[DFT-PBEsol] tetragonal Cu4PS (space group P4/mmm): PBEsol orientation-averaged coefficient of linear thermal expansion α at 300 K in the full quasiharmonic approximation = 22.7 ppm/°C, fraction of the positive thermal expansion canceled by negative-Grüneisen modes at 300 K (PBEsol) = 0.0 %
[PBEsol, fully quasi-harmonic] tetragonal NdRu2Si2 (space group I4/mmm): PBEsol orientation-averaged coefficient of linear thermal expansion α at 300 K in the full quasiharmonic approximation = 7.2 ppm/°C
[PBEsol, fully quasi-harmonic] rhombohedral Hf3BN (space group R-3m): PBEsol orientation-averaged coefficient of linear thermal expansion α at 300 K in the full quasiharmonic approximation = 6.2 ppm/°C
[PBEsol, fully quasi-harmonic] ThSi (space group Pnma): PBEsol orientation-averaged coefficient of linear thermal expansion α at 300 K in the full quasiharmonic approximation = 8.2 ppm/°C